C2/m NbAs2(001) on Pm-3m NdZn(110), fit 4 / r2SCAN+rVV10 / work of interfacial separation 3.14 J/m2 / d_min (film–substrate) 2.44 Å / V_CPD 1.79 eV
interface between V3Os and a-Al2O3 / DFT (r2SCAN) (remark: a learned potential made the glass) / electrode work function (WF) after interface cleavage 3.94 eV / rigid work of separation 2.72 J/m2
GaLa2Ni16 in R3m / DFT (r2SCAN) / net magnetic moment μ 0.36 μB per atom
R32 Ni3Se2(11-20) on R-3m ScAlCO(01-12), fit 2 / r2SCAN+rVV10 with HSE06 band edges (remark: this method failed a lab check: a barrier's change between two metals on one substrate) / electron injection barrier 0.966 eV / hole injection barrier 0.203 eV
ZrSi2(010) [Cmcm]/NdSe2(100) [P21/c] / r2SCAN+rVV10 (remark: this method failed a lab check: work of separation) / work of interfacial separation 1.50 J/m2
SnSe(111) [Cmcm]/BaGeF6(01-12) [R-3m] / r2SCAN+rVV10 / work of interfacial separation 0.351 J/m2 / d_min (film–substrate) 2.44 Å / interface dipole potential step ΔV -0.112 eV
P-3m1 Nd2O2S(0001) on Cmcm Ta3N5(001) / r2SCAN+rVV10 with HSE06 band edges (remark: 4f levels left out) / E_v(film) - E_v(substrate) -0.395 eV / E_c(film) - E_c(substrate) 1.26 eV
interface between Al3Au and a-HfO2 / DFT (r2SCAN) (remark: a learned potential made the glass; this method failed a lab check: effective work function on HfO₂) / effective workfunction Φ_eff 3.37 eV
NbRu(111) [P4/mmm]/BaZrO3(100) [Pm-3m], lattice match 2 / r2SCAN+rVV10 (remark: this method failed a lab check: work of separation) / work of interfacial separation 2.34 J/m2
CdF2(110) [Fm-3m]/TiO2(100) [P42/mnm] heterostructure / r2SCAN+rVV10 with HSE06 band edges / E_v(film) - E_v(substrate) -3.12 eV / E_c(film) - E_c(substrate) -1.27 eV
P21/c Pt5Se4(10-2) on C2/m CoGe(100) / r2SCAN+rVV10 / work of interfacial separation 1.77 J/m2 / d_min (film–substrate) 2.33 Å / V_CPD 0.578 eV
BN(110) [F-43m]/InGaAs2(100) [P-4m2] [zincblende (110)] / r2SCAN+rVV10 / work of interfacial separation 0.262 J/m2 / d_min (film–substrate) 3.08 Å / interface dipole potential step ΔV -0.0210 eV